We ran r2SCAN on r2SCAN+rVV10 geometries on a Zn atom (bonded to 7 Al of the surface) of the adsorbed product of the step ZnEt* → Zn* + Et* (earlier: ZnEt2 dissociates at its bond to Et) on bare Al(111) (coverage 0.91 per nm²) (remark: the product may have lower forms) and found that its Q_Bader of Zn (ground state) is -1.20 e, its Bader atomic charge q(Zn) in the core-hole final state, hole charge counted is -1.42 e and its gain in QTAIM electron population of the adsorbate due to the core hole (exaggerates the charge transfer) is 1.21.